Simulation summary

| Formula | Symmetry | Method | Result |
|---|---|---|---|
| Rh3Bi2S2 | R-3m | DFT (r2SCAN) | DOS at EF with SOC 0.52 per eV per atom |
| MgTa2Pd9 | I4/mmm, #139 | DFT (r2SCAN) | mean Mg Bader volume 5.5 Å^3; mean Ta Bader volume 12.9 Å^3; mean Pd Bader volume 16.9 Å^3 |
| MgRhPt | Imma | DFT (r2SCAN) | elastic modulus c44 102 GPa; elastic modulus c55 98.5 GPa; elastic modulus c66 52.9 GPa |
| PtAu3Sn6 | P2_1/c, #14 | DFT (r2SCAN) | Pt 5d PDOS at EF (states/eV/Pt atom) 0.17; Au 5d PDOS at EF (states/eV/Au atom) 0.079; Sn 5s PDOS at EF (states/eV/Sn atom) 0.065; Sn 5p PDOS at EF (states/eV/Sn atom) 0.38 |